DFT results

r2SCAN+rVV10 predicts that the Ba3OS2(10-12) surface (space group P-3m1) (Ba-terminated, with S beneath) has a surface energy of 0.4 J/m².